Calculated properties

Within AM05, orthorhombic La₂Au₂Zn₄InGa in No. 21 (remark: doubtful: the cell and its end members may not have kept one structure) is found to have an energy of mixing from LaAuZn2In and LaAuZn2Ga in the I-4m2 structure of 0.535 meV/atom.